According to DFT-PBEsol, ScCdPt₂In₂ (P4̄m2, no. 115) has a volume per atom of 21.4 Å^3/atom. At the DFT-PBEsol level, Ta₂Zr₂VN₅ (P6̄m2, no. 187) shows an electron-phonon resistivity at 300 K of 35.2 uOhm cm. At the LDA+U level, BaTiP₂O₈ (P3̄m1, no. 164) shows an electron band mass of 1.17 m₀. At the DFT (LDA) level, NiIn₂ (Fm3̄m, no. 225) shows a volume per atom of 18.4 Å^3/atom. According to WC, V₆PtCd (Pm3̄, no. 200) (keeping the V₆PtIn lattice) has a DOS near E_F (about ±0.2 eV) of 1.436 states/eV per atom. At the HISS level, Tl₂H₂I₃Br (Fmm2, no. 42) (biaxial ε_∥ = +1%, (001) plane) shows a volume per atom of 33.7 Å^3/atom. According to optB88-vdW, Pb₂C (I4̄m2, no. 119) has a volume per atom of 25.9 Å^3/atom. At the DFT-HSE06 level, PdAl₂ (Fm3̄m, no. 225) ([110]–[001] shear strain: +4.5%) shows a theoretical electronic band gap of 0.00 eV.